Computed values

orthorhombic zinc germanium dinitride(100) (11.0 Å thick film) was studied in DFT (PBE), where its calculated min. direct gap equals 1.025 eV. Measurements on bulk ZnGeN2 (Pna21) find a band gap of 3.4 eV (direct).